DFT results

r2SCAN+rVV10 run on Ba2CN2Br2 (C2/m) finished: cell volume per atom = 26.2 A^3/atom
r2SCAN+U run on MnNaSi2O6 clinopyroxene finished: total magnetic moment per atom = 0.40 μ_B/atom